Task: estimate the r2SCAN+rVV10 result for the reaction AsH2* + H* → AsH* + H2(g) (elimination from an adsorbed fragment; the group's H leaves with the other site's H) at two bonded surface atoms (Si-AsH2 and Si-H) on otherwise H-covered Si(110) (1.25 nm² cell) (remark: the path's product lies well above the lowest).
Answer: Δμ<sub>z</sub> per cell (z outward, surface after the step minus surface before, any gaseous product removed) -0.05 e Å